Simulation summary

| compound | space group | method | result | measured |
|---|---|---|---|---|
| trigonal CoHfN2 | P3m1, No. 156 | r2SCAN meta-GGA | enthalpy of formation -0.98 eV per atom | - |
| cubic Cl4Li2Mg | Fd-3m, No. 227 | r2SCAN+rVV10 | enthalpy of formation -2.13 eV per atom | - |
| AlC2Hf3 MAX phase | P63/mmc, No. 194 | r2SCAN meta-GGA | volumetric mass density 10.65 g/cc; energy relative to the most stable decomposition products -1 meV atom⁻¹; cohesive energy E_c 7.22 eV per atom; total DOS at the Fermi energy 0.22 per eV per atom | density = 10.65 g/cm³ (theoretical density from lattice parameters) |
| monoclinic Mg2Ni3O8 | C2/m, No. 12 | r2SCAN+U | volumetric mass density 4.68 g/cc; energy relative to the most stable decomposition products 74 meV atom⁻¹ | - |